Calculated properties

formula  case  theory  remark  result
O-vacancy defect near the interface of an amorphous SiO2 film on amorphous InGaZnO4  5.9 Å into the amorphous SiO2 from interface 2, total charge 0, reaction: Si-Si + a free H atom → Si• + H-Si, or a bridge of H  r2SCAN meta-GGA  one path at one site in one model; the start is hardly a minimum; not checked against measurements  energy of the initial state relative to the neutral site alone and a free H atom -0.08 eV
V_O near the orthorhombic Hf0.5Zr0.5O2(100)/amorphous SiO2 interface  1.8 Å into the amorphous SiO2 from interface 1, total charge 0, reaction: Si-Si + a free H atom → Si• + H-Si, or a bridge of H  r2SCAN meta-GGA  one path at one site in one model; an end point may not be fully relaxed; may include a change elsewhere in the stack; not checked against measurements  energy of the initial state relative to the neutral site alone and a free H atom -0.05 eV
an O vacancy near the interface of amorphous HfO2 on amorphous SiO2 (model 2)  1.2 Å into the amorphous SiO2 from interface 1, total charge 0, reaction: Si-Si + a free H atom → Si• + H-Si, or a bridge of H  LC-ωPBE  one path at one site in one model; not checked against measurements  energy of the initial state relative to the neutral site alone and a free H atom 0.02 eV; energy of the transition state relative to the neutral site alone and a free H atom 0.14 eV; energy of the final state relative to the neutral site alone and a free H atom -0.51 eV